Computed values

| compound | symmetry | case | theory | result |
|---|---|---|---|---|
| ZrIr2Pt | P4/mmm | - | BEEF-vdW | (ρλ)_ab 10.01 10⁻¹⁶ Ω m²; c-axis resistivity–mean free path product 12.47 10⁻¹⁶ Ω m² |
| Pt₂CdAl | P4/mmm | on the lattice of Pt2CdZn | r2SCAN | (ρλ)_ab 14.53 10⁻¹⁶ Ω m²; c-axis resistivity–mean free path product 10.64 10⁻¹⁶ Ω m² |
| Hf₂TiTaN | P4/mmm | - | PBEsol | (ρλ)_ab 10.66 10⁻¹⁶ Ω m²; c-axis resistivity–mean free path product 11.67 10⁻¹⁶ Ω m²; νH 0.271; polycrystalline longitudinal sound velocity 5.029 km/s; aggregate shear-wave velocity VS 2.820 km/s; Debye temperature from elastic constants 370.3 K |
| TaAg₃ | P-6m2 | - | PBEsol | (ρλ)_ab 8.473 10⁻¹⁶ Ω m² |
| Zr2CO | R-3m | at 6 GPa | r²SCAN+rVV10 | (ρλ)_ab 9.000 10⁻¹⁶ Ω m²; c-axis resistivity–mean free path product 25.67 10⁻¹⁶ Ω m² |
| Zr₄RuCu | P4/mmm | - | PBEsol | (ρλ)_ab 10.43 10⁻¹⁶ Ω m²; c-axis resistivity–mean free path product 32.83 10⁻¹⁶ Ω m²; νH 0.312; polycrystalline longitudinal sound velocity 5.150 km/s; aggregate shear-wave velocity VS 2.693 km/s; Debye temperature from elastic constants 338.1 K |
| CaYPt₂ | P4/mmm | - | r2SCAN | (ρλ)_ab 11.98 10⁻¹⁶ Ω m²; c-axis resistivity–mean free path product 11.18 10⁻¹⁶ Ω m² |
| MgTi2Rh3 | P4/mmm | - | PBEsol | (ρλ)_ab 11.26 10⁻¹⁶ Ω m²; c-axis resistivity–mean free path product 46.24 10⁻¹⁶ Ω m²; νH 0.316; polycrystalline longitudinal sound velocity 5.586 km/s; aggregate shear-wave velocity VS 2.895 km/s; Debye temperature from elastic constants 395.1 K |
| Si₂CGe | P3m1 | - | AM05 | (ρλ)_ab 14.81 10⁻¹⁶ Ω m²; c-axis resistivity–mean free path product 40.06 10⁻¹⁶ Ω m² |
| ScHfCuZn | P4mm | - | PBEsol | (ρλ)_ab 15.44 10⁻¹⁶ Ω m²; c-axis resistivity–mean free path product 9.433 10⁻¹⁶ Ω m²; νH 0.343; polycrystalline longitudinal sound velocity 4.271 km/s; aggregate shear-wave velocity VS 2.090 km/s; Debye temperature from elastic constants 271.6 K |
| Ag₂Ni₃As | R-3m | - | PBEsol | (ρλ)_ab 12.59 10⁻¹⁶ Ω m²; c-axis resistivity–mean free path product 11.10 10⁻¹⁶ Ω m²; νH 0.341; polycrystalline longitudinal sound velocity 4.978 km/s; aggregate shear-wave velocity VS 2.443 km/s; Debye temperature from elastic constants 345.8 K |
| VAu | P4/mmm | on the lattice of VPt | r2SCAN | (ρλ)_ab 5.209 10⁻¹⁶ Ω m²; c-axis resistivity–mean free path product 9.345 10⁻¹⁶ Ω m² |
| RhPdNi2Ge2 | P4mm | - | PBEsol | (ρλ)_ab 14.89 10⁻¹⁶ Ω m²; c-axis resistivity–mean free path product 18.83 10⁻¹⁶ Ω m²; νH 0.362; polycrystalline longitudinal sound velocity 5.335 km/s; aggregate shear-wave velocity VS 2.478 km/s; Debye temperature from elastic constants 353.4 K |
| Ti2TaMo2 | R-3m | - | PBEsol | (ρλ)_ab 9.753 10⁻¹⁶ Ω m²; c-axis resistivity–mean free path product 7.527 10⁻¹⁶ Ω m²; νH 0.345; polycrystalline longitudinal sound velocity 5.328 km/s; aggregate shear-wave velocity VS 2.590 km/s; Debye temperature from elastic constants 344.1 K |
| Ca₂Rh | I4/mmm | - | optB88-vdW | (ρλ)_ab 16.04 10⁻¹⁶ Ω m²; c-axis resistivity–mean free path product 14.12 10⁻¹⁶ Ω m² |
| ScTiNi₂ | P4/mmm | - | r2SCAN | (ρλ)_ab 6.922 10⁻¹⁶ Ω m²; c-axis resistivity–mean free path product 11.81 10⁻¹⁶ Ω m² |